Simulation summary

ωB97M-V//ωB97X-D3(BJ) run on gaseous MgBr2, name: magnesium dibromide finished: change in the cation's energy on relaxing from the neutral's geometry = -0.49 eV, change in the anion's energy on relaxing from the neutral's geometry = -0.54 eV
ωB97M-V//ωB97X-D3(BJ) run on gaseous (CH2SiH3)2, name: 1,4-disilabutane finished: change in the cation's energy on relaxing from the neutral's geometry = -0.97 eV
ωB97M-V//ωB97X-D3(BJ) run on gaseous NiI(NH2), name: amidoiodonickel (remark: a ground state's spin is unsure) finished: change in the cation's energy on relaxing from the neutral's geometry (the cation is rearranged) = -0.27 eV
ωB97M-V//ωB97X-D3(BJ) run on gaseous ICl2, name: iodine dichloride (remark: spin-contaminated) finished: change in the cation's energy on relaxing from the neutral's geometry = -1.38 eV
ωB97M-V//ωB97X-D3(BJ) run on gaseous TaCl4, name: tantalum tetrachloride finished: change in the cation's energy on relaxing from the neutral's geometry = -0.51 eV
ωB97M-V//ωB97X-D3(BJ) run on gaseous InOI, name: iodooxoindium finished: change in the cation's energy on relaxing from the neutral's geometry (the cation is rearranged) = -1.16 eV, change in the anion's energy on relaxing from the neutral's geometry = -1.11 eV
ωB97M-V//ωB97X-D3(BJ) run on gaseous BCl2(OSiMe3), name: dichloro(trimethylsiloxy)borane finished: change in the cation's energy on relaxing from the neutral's geometry = -0.93 eV
ωB97M-V//ωB97X-D3(BJ) run on gaseous SiBr4, name: silicon tetrabromide finished: change in the cation's energy on relaxing from the neutral's geometry = -0.55 eV, change in the anion's energy on relaxing from the neutral's geometry = -1.13 eV
ωB97M-V//ωB97X-D3(BJ) run on gaseous ZrCl3(O2CH), name: trichloro(formato)zirconium finished: change in the cation's energy on relaxing from the neutral's geometry = -0.99 eV, change in the anion's energy on relaxing from the neutral's geometry = -0.46 eV
ωB97M-V//ωB97X-D3(BJ) run on gaseous C2HF3, name: trifluoroethylene finished: change in the cation's energy on relaxing from the neutral's geometry = -0.53 eV
ωB97M-V//ωB97X-D3(BJ) run on gaseous SiH2Br, name: bromosilyl radical finished: change in the cation's energy on relaxing from the neutral's geometry = -0.94 eV, change in the anion's energy on relaxing from the neutral's geometry = -0.72 eV
ωB97M-V//ωB97X-D3(BJ) run on gaseous GaMe2(GeH3), name: (germyl)dimethylgallium finished: change in the cation's energy on relaxing from the neutral's geometry = -0.91 eV
ωB97M-V//ωB97X-D3(BJ) run on gaseous ZnCl(OiPr), name: chloro(isopropoxo)zinc (remark: the ion is at best metastable) finished: change in the cation's energy on relaxing from the neutral's geometry = -0.38 eV
ωB97M-V//ωB97X-D3(BJ) run on gaseous GeHCl, name: chlorogermylene finished: change in the cation's energy on relaxing from the neutral's geometry = -0.27 eV, change in the anion's energy on relaxing from the neutral's geometry = -0.17 eV
ωB97M-V//ωB97X-D3(BJ) run on gaseous SnMe(NH2)2, name: diamido(methyl)tin finished: change in the cation's energy on relaxing from the neutral's geometry = -1.00 eV, change in the anion's energy on relaxing from the neutral's geometry = -0.64 eV
ωB97M-V//ωB97X-D3(BJ) run on gaseous BMe(OH), name: hydroxo(methyl)boron finished: change in the cation's energy on relaxing from the neutral's geometry = -1.52 eV
ωB97M-V//ωB97X-D3(BJ) run on gaseous ReOF5, name: pentafluorooxorhenium finished: change in the cation's energy on relaxing from the neutral's geometry = -1.61 eV, change in the anion's energy on relaxing from the neutral's geometry = -0.38 eV
ωB97M-V//ωB97X-D3(BJ) run on gaseous Mo(O)Et, name: ethyloxomolybdenum (remark: a ground state's spin is unsure) finished: change in the cation's energy on relaxing from the neutral's geometry (the cation is rearranged) = -0.22 eV, change in the anion's energy on relaxing from the neutral's geometry = -0.32 eV
ωB97M-V//ωB97X-D3(BJ) run on gaseous MgF2, name: magnesium difluoride finished: change in the cation's energy on relaxing from the neutral's geometry = -0.81 eV, change in the anion's energy on relaxing from the neutral's geometry = -0.28 eV
ωB97M-V//ωB97X-D3(BJ) run on gaseous Te(vinyl)2, name: divinyltellurium finished: change in the cation's energy on relaxing from the neutral's geometry = -0.14 eV
ωB97M-V//ωB97X-D3(BJ) run on gaseous GaH(NH2), name: amidohydridogallium finished: change in the cation's energy on relaxing from the neutral's geometry = -1.26 eV, change in the anion's energy on relaxing from the neutral's geometry = -0.42 eV
ωB97M-V//ωB97X-D3(BJ) run on gaseous SnMe(OH), name: hydroxo(methyl)tin finished: change in the cation's energy on relaxing from the neutral's geometry = -0.25 eV, change in the anion's energy on relaxing from the neutral's geometry = -0.11 eV
ωB97M-V//ωB97X-D3(BJ) run on gaseous SbF2Br, name: bromodifluoroantimony finished: change in the cation's energy on relaxing from the neutral's geometry = -0.33 eV, change in the anion's energy on relaxing from the neutral's geometry = -1.39 eV
ωB97M-V//ωB97X-D3(BJ) run on gaseous AgO, name: silver monoxide finished: change in the cation's energy on relaxing from the neutral's geometry = -0.18 eV, change in the anion's energy on relaxing from the neutral's geometry = -0.05 eV
ωB97M-V//ωB97X-D3(BJ) run on gaseous IrF(CO)3, name: tricarbonylfluoroiridium finished: change in the cation's energy on relaxing from the neutral's geometry = -0.23 eV, change in the anion's energy on relaxing from the neutral's geometry = -0.17 eV
ωB97M-V//ωB97X-D3(BJ) run on gaseous MoCpCl(CO)2, name: dicarbonylchloro(cyclopentadienyl)molybdenum (remark: a ground state's spin is unsure) finished: change in the cation's energy on relaxing from the neutral's geometry = -0.42 eV, change in the anion's energy on relaxing from the neutral's geometry = -0.29 eV
ωB97M-V//ωB97X-D3(BJ) run on gaseous SiCl4(NHMe2), name: tetrachloro(dimethylamine)silicon finished: change in the cation's energy on relaxing from the neutral's geometry (the cation is in loosely held pieces) = -2.16 eV
ωB97M-V//ωB97X-D3(BJ) run on gaseous MoCl2(NMe2), name: dichloro(dimethylamido)molybdenum finished: change in the cation's energy on relaxing from the neutral's geometry = -0.51 eV, change in the anion's energy on relaxing from the neutral's geometry = -0.46 eV
ωB97M-V//ωB97X-D3(BJ) run on gaseous CrCl2, name: chromium dichloride finished: change in the cation's energy on relaxing from the neutral's geometry = -0.31 eV, change in the anion's energy on relaxing from the neutral's geometry = -0.40 eV
ωB97M-V//ωB97X-D3(BJ) run on gaseous WEtCl5, name: pentachloro(ethyl)tungsten finished: change in the cation's energy on relaxing from the neutral's geometry (the cation is rearranged) = -2.83 eV, change in the anion's energy on relaxing from the neutral's geometry = -0.29 eV
ωB97M-V//ωB97X-D3(BJ) run on gaseous ZrF, name: zirconium monofluoride (remark: a ground state's spin is unsure) finished: change in the cation's energy on relaxing from the neutral's geometry = 0.02 eV, change in the anion's energy on relaxing from the neutral's geometry = -0.06 eV
ωB97M-V//ωB97X-D3(BJ) run on gaseous Nb(NtBu)Cl, name: (tert-butylimido)chloroniobium finished: change in the cation's energy on relaxing from the neutral's geometry = -0.20 eV